Computed values

Crystal & Symmetry & Method & ΔEf [eV/atom] \\
\hline
FrRb2Ag3Sb2 & R-3m & r2SCAN & -0.43 \\
Al2CuLiTe4 & I-4 & PET-MAD-S 1.6 (machine-learned potential) & -0.65 \\